Computed values

[r2SCAN+rVV10] YZr₂O₅Cl(0001) (space group #164): ionization energy = 7.6 eV
[r2SCAN+D4] GeTa₂MoO₇(AsO₄)₂ (space group #13): density = 6.00 g/cm³